First-principles data

| formula | case | theory | remark | result |
|---|---|---|---|---|
| a-HfO2/a-In2O3 stack | O vacancy with added NH (charge 0; 1.0 Å into the amorphous In2O3 from the interface; nearest its centre are H at 0.5 Å, N at 0.5 Å and In at 2.3 Å) in a stack | PBEsol on HSE06 geometries | atoms' shifts narrowly missed their lab check; one small model of the interface | defect-induced ΔE_B(In 3d) (initial state, averaged over 2 atoms 2.3 Å from the defect center) -0.07 eV; initial-state Hf 4f binding energy shift due to the defect, for a single atom 2.4 Å from the defect centre 0.07 eV; initial-state O 1s binding energy shift due to the defect, for a single atom 2.5 Å from the defect centre 0.06 eV; initial-state contribution to the defect-induced O 1s binding-energy shift ΔE_B, averaged over 2 atoms 2.9 Å from the defect center (algebraically lower of 2 distinct shifts at that distance) -0.07 eV; defect-induced initial-state O 1s binding-energy shift for one atom 2.9 Å from the defect center (higher-valued of 2 site types at that distance) 0.01 eV; initial-state O 1s binding energy shift due to the defect, for a single atom 3.1 Å from the defect centre 0.07 eV |
| a-HfO2/a-InGaZnO4 stack | O vacancy with added 2 F (charge 0; 0.8 Å into the amorphous HfO2 from the interface; nearest its centre are O at 0.8 Å, Hf at 1.8 Å and F at 1.8 Å) in a stack | PBEsol on HSE06 geometries | atoms' shifts narrowly missed their lab check; one small model of the interface; includes a wider rearrangement of the stack; atoms move off their sites | initial-state In 3d binding energy shift due to the defect, for a single atom 3.9 Å from the defect centre -0.10 eV; initial-state O 1s binding energy shift due to the defect, for a single atom 4.1 Å from the defect centre -0.70 eV; initial-state Hf 4f binding energy shift due to the defect, for a single atom 4.1 Å from the defect centre -0.44 eV; initial-state O 1s binding energy shift due to the defect, for a single atom 4.2 Å from the defect centre -0.52 eV; initial-state O 1s binding energy shift due to the defect, for a single atom 4.3 Å from the defect centre -0.07 eV; initial-state O 1s binding energy shift due to the defect, for a single atom 5.0 Å from the defect centre -0.19 eV |
| a-Al2O3/a-InGaZnO4 stack | Ga vacancy with added 2 H (charge +1; 2.0 Å into the amorphous InGaZnO4 from the interface; nearest its centre are H at 1.4 Å, O at 1.5 Å and O at 1.6 Å) in a stack | PBEsol on HSE06 geometries | atoms' shifts narrowly missed their lab check; one small model of the interface; includes a wider rearrangement of the stack; a lower structure may be missing | initial-state In 3d binding energy shift due to the defect, for a single atom 3.5 Å from the defect centre -0.31 eV; defect-induced O 1s XPS binding energy shift in the initial-state approximation for the one atom of the lower-valued of 2 types located 3.6 Å from the center of the defect 0.11 eV; defect-induced initial-state O 1s binding-energy shift for one atom 3.6 Å from the defect center (higher-valued of 2 site types at that distance) 0.25 eV; initial-state O 1s binding energy shift due to the defect, for a single atom 3.8 Å from the defect centre 0.13 eV; initial-state O 1s binding energy shift due to the defect, for a single atom 4.0 Å from the defect centre 0.02 eV; initial-state O 1s binding energy shift due to the defect, for a single atom 4.1 Å from the defect centre 0.57 eV |
| a-Al2O3/a-In3GaZn2O8 stack | O vacancy with added H (charge +3; 2.2 Å into the amorphous In3GaZn2O8 from the interface; nearest its centre are H at 0.0 Å, O at 1.0 Å and O at 1.9 Å) in a stack | PBEsol on HSE06 geometries | atoms' shifts narrowly missed their lab check; one small model of the interface; includes a wider rearrangement of the stack; atoms move off their sites; the passivant doesn't stay bonded at the defect | initial-state In 3d binding energy shift due to the defect, for a single atom 3.4 Å from the defect centre 0.63 eV; initial-state O 1s binding energy shift due to the defect, for a single atom 3.6 Å from the defect centre 0.81 eV; initial-state O 1s binding energy shift due to the defect, for a single atom 3.7 Å from the defect centre 0.27 eV |